At the TASK level, a Si dangling bond (backed by two N and one O) with Sb in place of the Si near the interface of SiO2 on Si3N4 (0.7 Å into the amorphous Si3N4 from interface 2) (remark: one site in one model; the same calculation in HSE06 missed its lab check) shows a thermodynamic charge-state transition energy (0/-1) measured from the valence band top of amorphous Si3N4 of 2.48 eV and a thermodynamic charge-state transition energy (-1/-2) measured from the valence band top of amorphous Si3N4 of 3.17 eV.
According to r2SCAN+rVV10, one In atom on free-standing graphene with a divacancy whose 4 rim atoms are replaced by N and O in turn (at the transition state for passing through) has a distance from the sheet's mid-plane of 1.38 Å, a Bader charge on the In atom of 0.92 e, a Hirshfeld magnetic moment of In of 0.21 Bohr magnetons, a total spin moment of the cell of 1 Bohr magnetons, a shortest In–O interatomic distance of 2.24 Å and a shortest In–N interatomic distance of 2.42 Å.
According to r2SCAN, brittle cleavage on a (10-10) plane containing an interstitial hydrogen layer in hexagonal Si3N4 [P63/m] (β-Si3N4-type structure, 9.06 H per nm² or 2 per primitive cell of the plane, neutral cell, cut between atomic planes 1.24 Å apart, with Si outermost on both sides) has a max. atomic magnetic moment (rigid opening displacement δ = 1.4 Å) of 0.41 Bohr magnetons, a max. atomic magnetic moment (rigid opening displacement δ = 2.2 Å) of 0.52 Bohr magnetons and a max. atomic magnetic moment (rigid cleavage, fully separated) of 0.57 Bohr magnetons.
According to PBE0-D3(BJ)//ωB97X-D3(BJ), the gas-phase dissociative ionization e⁻ + Zn(NHMe)2 → Zn(NHMe)⁺ + NHMe + 2 e⁻ (remark: not checked against measurements; a ground state's spin is unsure) has a thermochemical onset at 0 K of 10.73 eV.
According to PBE0-D3(BJ), gaseous [V(NCO)4]2 (remark: a ground state's spin is unsure) has a d_min(V-N), central atom to ligand of 1.832 Å, a longest vanadium-nitrogen distance from centre to ligand of 2.165 Å, an IAO partial charge of the central V atom of 1.45 e, a net atomic charge of the central vanadium atom by Bader partitioning of 2.15 e and a central atom–central atom distance of 3.260 Å.
At the PBE0-D3(BJ)/SMD//B3LYP-D4 level, the aqueous oxidation of the Si-Si bond of SiH2(OH)-SiH2PH2 (a cluster model of phosphorus-doped silicon) by H2O2 (3 further explicit waters, etchant at 1 mol/L, multistep oxidation) (remark: this method missed its lab check) shows a Gibbs free energy barrier at 25 °C (largest rise from the reactants or any preceding minimum) of 79.5 kJ mol⁻¹ and a log10(k_Eyring/s⁻¹) per bond at 25 °C with 1 mol/L etchant of -1.1.
At the ωB97M-V//ωB97X-D3(BJ) level, the gas-phase reaction Sn(SiCl3)Cl3⁻ → SnCl3 + SiCl3⁻ (remark: not checked against measurements) shows a dissociation energy D_0 of 1.93 eV.
According to r2SCAN-D4//ωB97X-D3(BJ), the gas-phase ion-pair dissociation e⁻ + CF2ICF2I → CF2ICF2⁺ + I⁻ + e⁻ (parent molecule: tetrafluoro-1,2-diiodoethane) (remark: not checked against measurements) has a thermochemical onset at 0 K of 7.46 eV.
At the harmonic transition-state theory on optB88-vdW//rev-vdW-DF2 level, the reaction N(CH3)2* → CH3NCH2* + H* on Rh(111) (remark: the same calculation in rev-vdW-DF2 missed its lab check on barriers) shows a log10 of the forward rate constant in s⁻¹ at 200 °C of 8.2, a log10 of the forward rate constant in s⁻¹ at 300 °C of 9.1, a log10 of the forward rate constant in s⁻¹ at 400 °C of 9.7 and a log10 of the reverse rate coefficient in s⁻¹ per surface site at 300 °C, for unit coverages of the reacting species of 6.4.
At the r2SCAN level, an isolated [110] nanowire with a diameter of 1.71 nm, made of cubic Mo [Im-3m] (65 atoms per repeat) shows a N_broken/N_bulk for bonds no longer than 3.28 Å in the ideal cut of 17 % and a fraction of atoms with CN < CN_bulk in the ideal bulk-truncated structure of 52 %.
According to HSE06 on r2SCAN geometries, a recoiling Si atom in Si [Fd-3m] (bonded to 4 Si, 144-atom cell at 0 K, kicked along [-0.17 -0.23 1], 39° from pointing at a bonded neighbour, on a line that passes 1.5 Å from the Si atom 1.8 Å ahead, one trajectory after a recoil of 20.6 eV) (remark: not checked against measurements) has a maximum potential energy along the trajectory relative to the perfect crystal of 18.02 eV.
At the RPBE//r2SCAN+rVV10 level, the reaction O-H* + Zr(NMe2)4 → O-Zr(NMe2)3* + HNMe2 (first ligand exchange) on hydroxylated alpha-Al2O3 (0001) surface with 15.3 bridging OH groups per square nanometre (1.37 nm² cell) (remark: not checked against measurements) shows a pre-reaction adsorption energy, negative when bound of 1.25 eV, an overall reaction energy, from separated reactants to separated products of -0.19 eV and an energy of the adsorbed products relative to the separated reactants, before desorption of 1.17 eV.
At the DD-r2SCAN level, a Mg–H defect pair (Mg_Hf–H_i) in monoclinic HfZrO4 [Pc] (an ordered alloy, in its lowest form at each charge) (remark: not checked against measurements) shows a relaxation volume in charge state -1 with the Fermi level at the valence band maximum of 1.8 Å^3, a V_rel (q = -1, E_F = CBM) of -0.3 Å^3, a strain derivative of the defect formation energy, dE_f/dε, for biaxial tension in the (001) plane, q = -1, E_F at the VBM of -4 meV/% and a formation energy change per unit tensile strain under [100] uniaxial stress, q = -1, E_F at the valence band maximum of 16 meV/%.
At the scalar-relativistic CCSD(T) level, an isolated neutral O–Sn atom pair (lowest electronic state found, relative to the separate atoms) (remark: not checked against measurements) shows an interaction potential at an internuclear distance of 0.5 Å of 820.3 eV, an interaction potential at an internuclear distance of 0.6 Å of 458.5 eV, an interaction potential at an internuclear distance of 0.7 Å of 268.6 eV, an interaction potential at an internuclear distance of 0.8 Å of 163.8 eV, an interaction potential at an internuclear distance of 0.9 Å of 102.8 eV and an interaction potential at an internuclear distance of 1 Å of 64.81 eV.
According to ωB97M-V//r2SCAN+rVV10, the reaction Al* + 3 F* + 3 SiCl4(g) → AlCl3(g) + 3 SiFCl3(g) at the added Al atom (originally bonded to 5 F) on α-AlF3(01-12) with one extra AlF3 formula unit (1.92 nm² cell) (remark: r2SCAN+rVV10 missed its lab check on which materials etch) has an overall reaction energy, normalised to the number of atoms removed of 2.41 eV.
According to HSE06-D3(BJ)//r2SCAN+rVV10, the reaction Hf* + 4 F* + 2 PMe3(g) → Hf vacancy + HfF4(PMe3)2(g) at a top Hf atom (originally bonded to 6 F) on HfF4(100) (1.52 nm² cell) (remark: not checked against measurements) has an overall reaction energy, normalised to the number of atoms removed of 1.50 eV.
At the ωB97M-V//ωB97X-D3(BJ) level, the gas-phase dissociation InH3(PH3)⁺ (in loosely held pieces) → InH3⁺ (as loosely held pieces) + PH3 (remark: not checked against measurements) shows a dissociation energy D_0 of 2.56 eV.
At the ωB97M(2)//PBE0-D3(BJ) level, the gas-phase reaction Cu(OMe) → Cu + OMe (remark: not checked against measurements) shows a DH_298 (bond dissociation enthalpy) of 253.0 kJ mol⁻¹.
According to ωB97M-V with measured sublimation enthalpies, the net deposition reaction RuCl4 (g) + 2⁄3 Al(CH3)3 (g) -> Ru (s) + 2⁄3 AlCl3 (g) + 2 CH3Cl (g) (remark: this method missed its lab check) has a ΔH_rxn(298 K) of -4.44 eV.
At the optB86b-vdW level, monolayer BN on a polar monolayer of α-In2Se3-type Al2Se3 (√7×√7 on √3×√3 cells, rotated by 11°, the polar layer strained to fit, the polar layer's dipole towards BN, which lies on its fourfold side) (remark: not checked against measurements) shows a VBM energy difference ΔE_VBM (BN minus polar layer) of -1.088 eV and a valence band maximum of BN relative to the vacuum level below the polar layer of -7.826 eV.
At the r2SCAN level, an interstitial N2 molecule in a-InGaZnO of composition In:Ga:Zn = 2:3:1 (at a site beside a void where it rests at charge 0 as an N2 molecule, with N bonded to no metal, and N bonded to no metal, Fermi level at the conduction band minimum, against N2 gas) (remark: a learned potential made the glass; not checked against measurements; without dispersion; one site in one model) shows an energy required to form the defect in charge state 0 of -0.02 eV.
At the r2SCAN level, Al on Sn's site next to Ta on Sn's site in rutile SnO2 [P42/mnm] (charge 0, atom: Ta with 6 O at 1.95 to 2.07 Å, part of the defect) shows a ground-state q_Bader(Ta) of 2.97 e.
At the PBE0-D3(BJ)//ωB97X-D3(BJ) level, gaseous TiCl2Br2 (name: dibromodichlorotitanium) (remark: not checked against measurements) shows an AIE of 10.31 eV, an EA_vert of 2.40 eV, an electron affinity (adiabatic) of 2.91 eV and a VDE of the anion of 3.29 eV.
At the r2SCAN+rVV10 level, wz-GaN with a cation-site Sc concentration of 8.33% (stress-free, one quasi-random Ga44Sc4N48 cell) (remark: not checked against measurements) shows a squared thickness-mode coupling factor k_t² of 2.8 %.